Y$_{5}$Rh$_{2}$Pd (space group I4/mcm) was studied in DFT-r2SCAN, where its field gradient Vzz (Rh) equals -6.93 ×10²¹ V/m², its field gradient's asymmetry (Rh) equals 0.29, its field gradient Vzz (Pd) equals -3.97 ×10²¹ V/m², its field gradient's asymmetry (Pd) equals 0.00, its quadrupole coupling size (Pd) equals 63.4 MHz and its highest NQR line (Pd) equals 19.0 MHz.

Within DFT-r2SCAN, LaCo$_{3}$Sn$_{2}$ (space group P6$_{3}$/mmc) is found to have a largest spin moment within a sphere of 2.15 μB, a mean spin splitting in the top 1 eV of filled states of 0.030 eV, a mean spin splitting in the bottom 1 eV of empty states of 0.022 eV, a largest spin polarisation of a current of 0.0 % and a best other order less best altermagnet of -3.9 meV per magnetic atom.